Q: What does PBE0-D3(BJ)//ωB97X-D3(BJ) give for the reaction MoH₂F₂(g) → MoHF₂(g) + H(g) (remark: not checked against measurements; a ground state's spin is unsure)?
A: The BDE at 0 K is 2.49 eV.

Task: estimate the r2SCAN+rVV10 result for an O atom (in CO; bonded to C; one of 2 alike) of reacted W(CO)6 (split into C4O4W (on Rh) and 2 × CO (on Rh)) on bare Rh(111) slab (θ = 1.01 nm⁻²) (remark: other products may be lower).
Answer: internuclear distance of the oxygen-carbon bond 1.18 angstrom and height above the topmost non-hydrogen atom of the adsorbate-free surface 2.6 angstrom

Q: What does r²SCAN give for Cu on Al's site in theta-CuAl2 (I4/mcm) (remark: not checked against measurements)?
A: The minimum principal component of the elastic dipole tensor (positive = expansive) is -5.5 eV, the middle principal value of the elastic dipole tensor Pij (positive = expands the crystal) is -3.0 eV and the maximum eigenvalue of the elastic dipole tensor Pij (positive = expansive) is -0.6 eV.

Q: What does HSE give for a C–N defect pair (C_O–N_O) in α-quartz SiO₂ (charge 0, spin 1/2, about C1 symmetry, nucleus: C with 1 N at 1.45 Å and 2 Si at 1.86 to 1.87 Å, part of the defect and with the most spin)?
A: The isotropic ¹³C hyperfine coupling constant is 69.0 MHz, the dipolar ¹³C hyperfine coupling constant T (A∥ = a_iso + 2T) is 61.7 MHz, the net spin within the atom's Voronoi cell is 0.667 electrons, the PAW-sphere s spin population of the atom is 0.021 electrons and the p-orbital spin population in the atom's PAW sphere is 0.329 electrons.

Q: What does r2SCAN+rVV10 give for (1,3-cyclohexadiene)(p-cymene)ruthenium adsorbed on bare W(110) (1.13 nm² cell) (remark: crowded by its periodic images; the adsorbed molecule has a nearly broken bond)?
A: The change in the cell's dipole moment on adsorption (positive if its positive end points outward) is 1.10 e Å, the adsorbate-induced work function shift is -1.77 eV, the ZPE correction to E_ads is -0.29 eV and the harmonic ΔS of adsorption at 250 °C and 1 bar is -236 J/(mol K).

Q: What does r2SCAN+rVV10//rev-vdW-DF2 give for the reaction RuCp2* → Ru(Cp)* + (Cp)* on Ru(0001) (remark: the same calculation in rev-vdW-DF2 missed its lab check; the saddle is mainly another motion than the bond's breaking)?
A: The activation barrier relative to the adsorbed reactant is 1.26 eV and the transition-state energy referenced to the vapor-phase reactant is -0.20 eV.

Q: What does HSE06-D3//r2SCAN+rVV10 give for adsorbed SiCl₄ on hydroxylated bixbyite-type In₂O₃(111), 3.4 bridging OH/nm² (adsorbed without dissociation, 0.56/nm²) (remark: not checked against measurements; partly dissociated, with a bond stretched by over 18%; at best metastable, as a reacted form is lower in r2SCAN+rVV10; a bond of the surface opens)?
A: The adsorption energy, negative when adsorption is favourable is -1.73 eV.

Q: What does optB88-vdW//rev-vdW-DF2 give for Co(acac)3 adsorbed on Co/Si-terminated CoSi(100) (acac: acetylacetonate) (remark: the same calculation in rev-vdW-DF2 missed its lab check on binding energies)?
A: The harmonic Gibbs free energy of adsorption at 10 Pa and 200 °C is -0.66 eV, the harmonic Gibbs free energy of adsorption at 10 Pa and 300 °C is -0.30 eV and the harmonic Gibbs free energy of adsorption at 10 Pa and 400 °C is 0.05 eV.

Q: What does r2SCAN-D4/SMD//B3LYP-D4 give for the aqueous cleavage of the Si-H bond of Si-H on the dimer of a nine-atom cage cut from Si(100) and capped with H (a cluster model of silicon) by HF (direct mechanism with no adduct intermediate, 3 additional explicit waters, etchant concentration 1 mol/L) (remark: this method missed its lab check)?
A: The activation free energy at 25 °C (largest rise from the reactants or any earlier minimum) is 103.4 kJ mol⁻¹ and the log₁₀(k_TST/s⁻¹) per bond (25 °C, [etchant] = 1 M) is -5.3.

Q: What does HSE06-D3(BJ)//r2SCAN+rVV10 give for the ligand transfer F* + BCl3 → Cl* + BFCl2, which hands Cl to a top Al atom (originally bonded to 6 F; already with 1 Cl in place of as many F) on six-coordinate site of α-AlF₃(011̄2) (A = 1.92 nm² per surface cell) (remark: not checked against measurements)?
A: The adsorption energy of the reactant in the initial state, negative when bound is -0.96 eV.

Task: estimate the CCSD(T)//ωB97X-D3(BJ) result for the dissociative (e,2e) reaction of gas-phase GeH₂Br leading to neutral GeH₂ and the Br⁺ ion (remark: not checked against measurements).
Answer: thermochemical threshold Eth(0 K) 14.06 eV

Q: What does rev-vdW-DF2 with HSE06 band edges give for a Ta interstitial defect in 2H-WS₂ (chemical potentials referenced to the elemental phases) (remark: a lower state may be missing; not checked against measurements)?
A: The formation energy with the Fermi level at midgap is 4.77 eV and the favoured charge state with the Fermi energy at the middle of the band gap is 2 e.

Q: What does RPBE//rev-vdW-DF2 give for the reaction Ta(CH3)3Cl2* + AlCl2* → Ta(CH3)3Cl* + AlCl3* on Al-terminated Al3Ta(110) (remark: this method puts whole depositions too far uphill; an adsorbed state has a lower form, perhaps behind a barrier)?
A: The surface reaction energy ΔE, each adsorbate in its own cell is -1.43 eV.

Task: estimate the PBE0-D3(BJ)//ωB97X-D3(BJ) result for the gas-phase dissociative ionization e⁻ + AsHBr2 → AsBr2⁺ + H + 2 e⁻ (remark: not checked against measurements).
Answer: thermochemical threshold Eth(0 K) 11.05 eV

Task: estimate the TASK result for the near-interfacial P_Si defect with H incorporated in SiO₂-on-Si(001) (3.7 angstroms inside the silicon from interface 1) (remark: one site in one model; one charge is only metastable; its depth differs with its charge; the same calculation in HSE06 missed its lab check).
Answer: (+1/0) charge transition level above the Si VBM -0.16 eV

Task: estimate the HSE06 + transition-state theory with r2SCAN prefactors result for H_i defect in amorphous In-Ga-Zn oxide, cation ratio In:Ga:Zn = 3:1:2 (S3 (168-atom structural model)) (remark: a learned potential made the glass; the activation energy is too high, to judge by measurements; corrected for the glass's own relaxation).
Answer: log10 D (cm²/s) at 100 °C, q = +1 -19.0, log10 D (cm²/s) at 200 °C, q = +1 -15.3, log10 D (cm²/s) at 300 °C, q = +1 -12.9 and log10 D (cm²/s) at 400 °C, q = +1 -11.3

Task: estimate the LC-ωPBE-D3(BJ)/SMD//B3LYP-D4 result for the oxidation of the Ge–H bond in the Ge cluster model GeH(GeH₃)₂-H by H₂O₂ in aqueous solution (6 extra explicit waters, c(etchant) = 1 mol/L, oxidation in one step) (remark: this method missed its lab check; the change with temperature is unreliable; B3LYP-D4 and ωB97M-V disagree, so the saddle may be misplaced; ωB97M-V's barriers for Ge and SiGe are far above those from measured etch rates).
Answer: log₁₀(k_TST/s⁻¹) per bond (80 °C, [etchant] = 1 M) -15.3

Q: What does transition-state theory on optB88-vdW//r2SCAN+rVV10 (no better than guessing on published processes) give for the initial uptake of HfCl4 after the inhibitor 1,3-diisopropylimidazol-2-ylidene (100 Pa; a full layer wherever it stays) on clean tungsten (110) versus OH-terminated amorphous SiO₂ (4.1 OH/nm²) (P_prec = 10 Pa) (remark: r2SCAN+rVV10 missed its lab check on sticking probabilities; first steps on ideal surfaces, not a film's selectivity; one patch of a glass that a learned potential made; the slab has a lower form; this approach missed its lab check on selectivity; uptake on SiO2 may be too high; uptake on W(110) may be too high)?
A: The log10(R_W(110)/R_SiO₂) for uptake at 150 °C is 0.0, the log10(R_W(110)/R_SiO₂) for uptake at 250 °C is 0.0 and the log10(R_W(110)/R_SiO₂) for uptake at 350 °C is -0.4.

Q: What does PBEsol (partly with r2SCAN force constants) + T-matrix and Boltzmann transport give for a Si interstitial defect in zinc blende BP (F4̄3m) (charge q = 0, n_def = 1×10²⁰ cm⁻³) (remark: the same calculation in r2SCAN missed its lab check; from a small supercell, whose images affect the defect strongly)?
A: The mean phonon relaxation rate due to defect scattering at 1.5 THz is 0.15 ns⁻¹, the mean phonon relaxation rate due to defect scattering at 2 THz is 0.53 ns⁻¹, the mean phonon relaxation rate due to defect scattering at 3 THz is 3.9 ns⁻¹, the mean phonon relaxation rate due to defect scattering at 4 THz is 31 ns⁻¹, the mean phonon relaxation rate due to defect scattering at 6 THz is 170 ns⁻¹ and the mean phonon relaxation rate due to defect scattering at 8 THz is 140 ns⁻¹.

Task: estimate the harmonic transition-state theory on RPBE//rev-vdW-DF2 result for bond scission in adsorbed CNH₂ yielding CNH* + H* on the Ni/Si termination of NiSi(010) (Miller indices for b < a < c).
Answer: log10(kf/s⁻¹) at 200 °C 3.3, log10(kf/s⁻¹) at 300 °C 5.0, log10(kf/s⁻¹) at 400 °C 6.3 and log10 of the reverse rate constant in s⁻¹ at 300 °C, per site at unit coverages 5.2

Q: What does r2SCAN with HSE06 band edges give for a Pd dopant on a Ge site in zinc blende Ge₀.₅Si₀.₅ (remark: a further charge may be stable; a charge may not be stable)?
A: The lower end of the stable charge-state range is -2 e.

Q: What does HSE06 (partly with r2SCAN force constants) + T-matrix and Boltzmann transport give for F on O's site in monoclinic ZrO2 (P21/c) (threefold O site, charge +1, no free-carrier scattering, 1e20 defects/cm³) (remark: the same calculation in r2SCAN missed its lab check on dopants that give free carriers; the defect's scattering is probably a little low; the host's anharmonic force constants fit less well than usual)?
A: The mean phonon relaxation rate due to defect scattering at 1.5 THz is 0.16 ns⁻¹, the mean phonon relaxation rate due to defect scattering at 2 THz is 0.49 ns⁻¹, the mean phonon relaxation rate due to defect scattering at 3 THz is 3.4 ns⁻¹, the mean phonon relaxation rate due to defect scattering at 4 THz is 21 ns⁻¹, the mean phonon relaxation rate due to defect scattering at 6 THz is 46 ns⁻¹ and the mean phonon relaxation rate due to defect scattering at 8 THz is 52 ns⁻¹.

Task: estimate the r²SCAN result for zinc-blende-type Ga₀.₇₅Sc₀.₂₅N alloyed with Lu at a cation fraction of 12.5% (fully relaxed, single Ga₃₀Sc₁₂Lu₆N₄₈ SQS) (remark: not checked against measurements).
Answer: energy above the wurtzite phase 72.6 meV per formula unit

Task: estimate the r2SCAN + Boltzmann transport with a constant relaxation time result for Rb₅Cd₂Tl₁₁ (Amm2) (structure optimized with r2SCAN, axes chosen so that b > c > a) (remark: this method missed its lab check on Hall coefficients for a constant mean free path; may not be converged; so anisotropic that a polycrystal's value can lie far from the mean; numerically unsure, as it hardly conducts in one direction).
Answer: ordinary Hall effect (OHE) coefficient in a weak a-axis magnetic field at 295 K (negative for electrons) 97.5 ×10⁻¹⁰ m³/C, weak-field ordinary Hall coefficient at 295 K with the magnetic field along the b axis 37.9 ×10⁻¹⁰ m³/C, weak-field ordinary Hall constant at 295 K for a c-axis field (positive if hole-like) 47.4 ×10⁻¹⁰ m³/C and direction-averaged ordinary low-field Hall coefficient RH at 295 K (negative for electrons) 60.9 ×10⁻¹⁰ m³/C